First-principles data

1. CsSnBr3 (Im-3): HSE06 calculated bandgap 0.92 eV
2. Mg8O7(OH)2 (P-1): r²SCAN+rVV10 rigidity modulus 97 GPa, elastic modulus (E) 237 GPa
3. NaFeO2 (I-42d): r²SCAN+U ΔE vs. competing phases 14 meV/atom
4. lutetium oxide fluoride (No. 166): r²SCAN+D4 E_form -4.07 eV per atom